Calculated properties

amorphous InGaZnO4 of low density (5.53 g/cm³), 24 Ga atoms, defect-free, quenched sample 4 | r²SCAN (remark: not checked against measurements; a learned potential made the glass) | standard deviation over atoms of the initial-state Ga 1s shift: 0.34 eV | lowest initial-state Ga 1s binding-energy shift (relative to their mean): -0.94 eV | highest initial-state Ga 1s binding-energy shift (relative to their mean): 0.47 eV